DFT results

- Mn₂Au₃Si (space group P6₃/mmc, No. 194): r²SCAN density 11.92 g/cm³, energy above competing phases 114 meV/atom, cohesive energy 3.73 eV/atom, states at Fermi level 0.32 per eV per atom
- PNO₅ (space group Cc, No. 9): r²SCAN+rVV10 density 2.24 g/cm³, energy above competing phases 45 meV/atom, cohesive energy 4.37 eV/atom
- ordered GeTe₀.₅Se₀.₅ (space group R3̄m, No. 166): r²SCAN+rVV10 density 6.08 g/cm³, energy above competing phases 74 meV/atom, cohesive energy 3.41 eV/atom
- ordered Sc₀.₂In₀.₈N (space group Pmc2₁, No. 26): r²SCAN density 6.22 g/cm³, energy above competing phases 57 meV/atom, cohesive energy 4.22 eV/atom
- Ti7Ru6Os3Sb4 (space group R3m): r²SCAN density 10.28 g/cm³, energy above competing phases 9 meV/atom, cohesive energy 5.94 eV/atom, states at Fermi level 0.06 per eV per atom
- NbWCo (space group Imma): r²SCAN density 12.25 g/cm³, energy above competing phases 144 meV/atom, cohesive energy 6.32 eV/atom, states at Fermi level 0.89 per eV per atom
- Pa2NiC2 (space group I4/mmm): r²SCAN density 11.79 g/cm³, energy above competing phases -47 meV/atom, cohesive energy 7.08 eV/atom, states at Fermi level 0.46 per eV per atom
- FePb₂Sb (space group C2/m, No. 12): r²SCAN+rVV10 density 9.05 g/cm³, energy above competing phases 68 meV/atom, cohesive energy 3.44 eV/atom, states at Fermi level 0.41 per eV per atom
- ThScFe₂C₂ (space group P4̄m2, No. 115): r²SCAN density 7.39 g/cm³, cohesive energy 6.03 eV/atom, states at Fermi level 0.321 per eV per atom
- Li₁₁MgFe₁₂Se₁₂S₁₂ (space group P1, No. 1): r²SCAN+rVV10 density 3.42 g/cm³, energy above competing phases 17 meV/atom, cohesive energy 3.94 eV/atom, states at Fermi level 0.24 per eV per atom
- NiAl₂ZrN₄ (space group Pmn2₁, No. 31): r²SCAN density 4.63 g/cm³, energy above competing phases 212 meV/atom, cohesive energy 5.72 eV/atom
- BaHfTe₂ (space group Pmmn, No. 59): r²SCAN density 6.67 g/cm³, energy above competing phases 74 meV/atom, cohesive energy 4.63 eV/atom, states at Fermi level 0.23 per eV per atom